DFT results

The (11-20) surface of ordered Cd0.5Zn0.5Te in P3m1, no. 156 (film thickness 9.0 Å) was studied in HSE06@PBE, where its EA equals 3.46 eV. Within PBEsol, the (11-20) surface of ZnHgMgTe3 in P3m1, no. 156 (film thickness 11.2 Å) is found to have an EA of 3.97 eV. A 2D sheet of MoWSeSTe2 was studied in revPBE (remark: doubtful), where its EA equals 4.32 eV. Within LAK, the (010) surface of Al5P2As2Sb in Imm2, no. 44 (film thickness 4.0 Å) is found to have an EA of 3.37 eV.